Computed values

Mg and Ti co-doped wurtzite AlN (8.33% and 8.33% of cation sites, respectively), (0001) film, -3% epitaxial strain, one Al₄₀Mg₄Ti₄N₄₈ SQS supercell; r2SCAN (remark: not checked against measurements); longitudinal acoustic velocity along c (open circuit): 10.95 km/s
wurtzite GaN with Y on 8.33% of the cation sites, (0001) film at +3% biaxial strain, one quasi-random Ga44Y4N48 cell; PBEsol (remark: not checked against measurements); longitudinal acoustic velocity along c (open circuit): 7.11 km/s
Mg and Si co-doped wurtzite Al₀.₆₇Sc₀.₃₃N (8.33% and 8.33% of cation sites, respectively), zero stress, one Al₂₄Sc₁₆Si₄Mg₄N₄₈ special quasirandom structure (SQS); r2SCAN; longitudinal acoustic velocity along c (open circuit): 8.62 km/s
wurtzite-type Al₀.₆₇Sc₀.₃₃N doped with silicon on 2.08% of the cation sites and carbon on 2.08% of the anion sites, zero stress, one Al₃₁Sc₁₆SiCN₄₇ special quasirandom structure (SQS); r2SCAN; longitudinal acoustic velocity along c (open circuit): 8.86 km/s